DFT results

According to r2SCAN ΔSCF on r2SCAN+rVV10 geometries, a surface Mo atom (bonded to H and 10 Mo; level with the adsorbate-free surface's top heavy atom; one of 2 alike) beside reacted SiH3Cl (split into SiH2 (on Mo), H (on Mo) and Cl (on Mo)) on bare Mo(110) (coverage 0.89 per nm²) (remark: its lab check passed, but had no case like this; other products may be lower) has a core-level Mo 3d5/2 binding energy (from the Fermi level, calibrated to one measured line) of 227.75 eV, a core-level Mo 3d5/2 binding-energy shift (relative to the substrate's own line) of -0.15 eV, an initial-state part of the Mo 3d5/2 shift (relative to the substrate's own line) of -0.06 eV and a final-state (screening) part of the Mo 3d5/2 shift (relative to the substrate's own line) of -0.09 eV.